[r2SCAN+rVV10 with HSE06 band edges] TlAlF₄(001) [P4/mmm] with an AuZn(100) [Pm3̄m] overlayer (remark: this method failed a lab check: a barrier's change between two metals on one substrate): barrier height ΦBn = 2.63 eV, barrier height ΦBp = 2.64 eV
[r2SCAN+rVV10 with HSE06 band edges] AlInP₂(100) [P4̄m2] [zincblende (110)] with a CoPt(001) [P4/mmm] overlayer, coincidence cell 2 (remark: this method failed a lab check: a barrier's change between two metals on one substrate): barrier height ΦBn = 1.23 eV, barrier height ΦBp = 0.958 eV